Simulation summary

1. tetragonal Pt$_{4}$Pd$_{4}$Bi [I4/mmm], (100)-oriented surface, 8.5-Å-thick slab: r2SCAN+SOC (remark: doubtful: the average over energy may be far from the value at the Fermi level itself, and can even change the other way) mean density of states in a window of roughly ±0.2 eV centred on E$_{F}$ 0.943 states/eV per atom
2. Ti6CuAl5 [Cmmm], Nb substituting for Ti (next to 6 Al, 2 Cu and 4 Ti), 1 in 18: PBEsol substitution energy E$_{sub}$ 0.15 eV
3. InGa3Al2N6 [P31m], (10-10) surface, 14.5 Å film: HSE06 theoretical electronic band gap 3.15 eV
4. Y6ZnSe5 [C2/m], (010) surface, 18.2 Å film: r2SCAN+SOC mean density of states in a window of roughly ±0.2 eV centred on E$_{F}$ 0.365 states/eV per atom
5. trigonal MgYCuP$_{2}$ [P3m1]: PET-OMat-S (machine-learned potential) elastic stiffness c44 38.27 GPa, Hill-averaged Poisson ratio 0.251, longitudinal acoustic velocity (polycrystalline average) 5.390 km s⁻¹, S-wave velocity of the polycrystalline material 3.107 km s⁻¹, Debye temperature from elastic constants 384.4 K
6. Rb2VF4 [I4/mmm], neutral F vacancy (next to 1 V), 28-atom cell: HSE06 theoretical largest gap near E$_{F}$ 1.553 eV, theoretical occupied-unoccupied gap 1.553 eV, total spin moment per cell 1 μB, maximum local spin moment 2.522 μB
7. LaCu$_{2}$P$_{2}$, film with its surfaces parallel to the (10-11) planes, thickness ≈ 12 Å, indices referred to the ordered cell, Gd substituted for the outermost La: HSE06 net magnetization 0.71 μB/atom
8. trigonal Sr$_{2}$Ag$_{2}$PBi [P3m1], (11-20)-oriented surface, 4.6-Å-thick slab: HISS (remark: doubtful: it includes the strain energy of another functional's geometry) surface energy σ 0.57 J/m2
9. MnCoPtAl [F-43m], neutral Al vacancy, 32-atom cell: PBEsol (remark: doubtful: two programs disagree under PBEsol) spin polarization near the Fermi level 46.85 %
10. tetragonal Ag$_{3}$Cu [P4/nmm], neutral vacancy on the copper sublattice (V$_{Cu}$), 32-atom supercell, Cu-rich conditions: LDA (remark: doubtful: it includes the strain energy of another functional's geometry) energy of formation 1.37 eV
11. AgCuAsO4 [I-4], Pt substituting for Ag, 1 in 4: r2SCAN total spin moment per cell 3 μB, maximum local spin moment 0.563 μB
12. orthorhombic Sc$_{3}$Se [Pnma], neutral vacancy on the selenium sublattice (V$_{Se}$), 32-atom supercell, Se-rich conditions: LDA (remark: doubtful: it includes the strain energy of another functional's geometry) energy of formation 4.70 eV